First-principles data

With r2SCAN + SOC, we obtain for Lu4Rh7Ge6 (Im-3m) (r2SCAN structure) a Fermi velocity averaged over the Fermi surface of 3.65 ×10⁵ m/s.
With HSE06 on r2SCAN geometries, we obtain for an O atom (bonded to 3 In and 1 Zn; 3.45 Å from the defect) at an O vacancy (charge +2; the missing O was bonded to 2 In, 1 Ga and 1 Zn; nearest metals Zn at 2.2 Å, Ga at 2.4 Å, In at 2.4 Å, In at 2.6 Å and Zn at 3.5 Å) in amorphous In-Ga-Zn oxide (In:Ga:Zn = 2:1:1) (remark: such values missed their lab check; a learned potential made the glass) a C_Q(¹⁷O) of 2.04 MHz.
Calculations on O at a vacancy trap on the Mo sublattice of molybdenum silicide (Mo$_{3}$Si) (Pm$\bar{3}$n) (O with 1 Si and 2 Mo neighbors, including Mo vacancy formation, chemical potentials from gaseous O$_{2}$ for O and the pure element for Mo) with PBEsol on rescaled r2SCAN geometries (remark: not checked against measurements) yield a solution energy E$_{sol}$ excluding zero-point energy of 0.77 eV and a solution energy E$_{sol}$ with r²SCAN ZPE of 0.80 eV.
With harmonic transition-state theory on rev-vdW-DF2, we obtain for the surface reaction CH$_{3}$N(C)CH$_{2}$C(CH)O_ads → CH$_{3}$N(C)CH$_{2}$CO_ads + CH_ads over Ni(111) (remark: this method missed its lab check on barriers) a log10 of the forward rate coefficient in s⁻¹ at 200 °C of 6.5, a log10 of the forward rate coefficient in s⁻¹ at 300 °C of 7.7, a log10 of the forward rate coefficient in s⁻¹ at 400 °C of 8.6 and a log10 of the reverse rate coefficient in s⁻¹ per surface site at 300 °C, for unit coverages of the reacting species of 6.7.